In experiments on HfTiO4 (orthorhombic, Pbcn), the optical gap is 3.42 eV (nanostructure, nanocrystalline sputtered film, allowed indirect transition, optical transmission). AM05 gives HfTiO4 [P21] a computed band gap E<sub>g</sub> of 2.46 eV.

vdW-DF-C09 predicts that Se incorporated on the N sublattice (next to 6 Sc) in tetragonal YSc<sub>2</sub>N<sub>3</sub> [#123] (8.33% Se-doped) has a computed E<sub>LUMO</sub> − E<sub>HOMO</sub> of 0.000 eV.

r2SCAN+rVV10 predicts that the (101) surface of CoSn2 [I4/mcm] (4.1 Å film) has a N(E) within ~0.2 eV of E<sub>F</sub> of 0.918 states/eV per atom.

HSE06@PBE predicts that a (10-10)-oriented film of zinc sulfide (≈10 Å thick, S → Se substitution at the outermost S sites) has an EA of 3.48 eV.

Measurements on SnO (P4/nmm) find an ionisation energy of 4.65 eV (film, p-type, measured in air, photoelectron spectroscopy in air). revPBE+D3(BJ) gives a two-dimensional (2D) nanosheet of romarchite (tin monoxide) (2L) an ionization potential (IP) of 4.40 eV.

PET-MAD-S 1.6 (machine-learned potential) gives a (11-20)-oriented surface of trigonal ordered CdS<sub>0.5</sub>Se<sub>0.5</sub> [#156] (t<sub>film</sub> = 6.3 Å) a surface energy per unit area of 0.39 J/m^2.

DFT (LDA) predicts that a neutral P-on-As antisite defect in rhombohedral ordered InP<sub>0.25</sub>As<sub>0.25</sub>Sb<sub>0.5</sub> [#160] (32 atoms per supercell) (remark: doubtful) has a N(E) within ~0.4 eV of E<sub>F</sub> of 0.071 states/eV per atom.

DFT-PBEsol predicts that a (100)-oriented surface of orthorhombic PdNiGe [#31] (t<sub>film</sub> = 5.8 Å) has a surface energy per unit area of 1.57 J/m^2.